ordered Ta$_{0.5}$Nb$_{0.5}$C (R-3m, No. 166), neutral hydrogen interstitial defect (H$_{i}$), 28-site supercell
functional: PBE
N(E) within ~0.4 eV of E$_F$: 0.313 states/eV per atom

K$_4$NiPdAs$_4$ (C2/m, No. 12)
functional: PET-OMat-S (machine-learned potential)
bulk modulus B: 19 GPa

nickel monosilicide(100) (Pmmn, No. 59), 8.9 Å thick film
functional: vdW-DF-C09
remark: doubtful: it includes the strain energy of another functional's geometry
surface formation energy: 2.11 J m⁻²

rock-salt HfN (Fm-3m), (110) surface, 9.6 Å film
functional: PBEsol
work function: 3.56 eV
measured: HfN (Fm-3m): work function 3.7 eV

InGaAl2Sb2As2 (Pm)
functional: PBEsol
polycrystalline longitudinal sound velocity: 4.467 km/s
transverse wave speed c$_T$ in a polycrystalline solid: 2.481 km/s
θ$_D$^el: 273.8 K

YScAlN$_3$ (P3m1, No. 156), neutral scandium vacancy defect (Vac$_{Sc}$), 24-site supercell
functional: r²SCAN
calculated occupied-unoccupied gap: 0.000 eV

KNaSe(001) (Pnma, No. 62), 8.8 Å thick film
functional: HSE06@PBE
EA: 1.41 eV

Te$_{11}$Se (P1, No. 1), neutral selenium on the tellurium site (Se$_{Te}$) (site 1 of 6), Te-rich limit, 36-atom supercell
functional: MACE-MPA-0 (machine-learned potential)
remark: doubtful: it relaxed to a cell whose proportions differ from the given one's by over 8%
E$_{form}$: 0.03 eV